DFT results

non-crystalline InGaZnO4, O atom (bonded to 1 Ga and 2 Zn; 2.54 Å from the defect) at interstitial H (charge +1; as a hydroxyl; nearest metals Ga at 2.3 Å, In at 2.6 Å, Ga at 2.6 Å, Zn at 2.7 Å and Ga at 2.9 Å) | HSE06 on r2SCAN geometries (remark: such values missed their lab check; a learned potential made the glass) | quadrupole coupling C_Q of ¹⁷O 5.40 MHz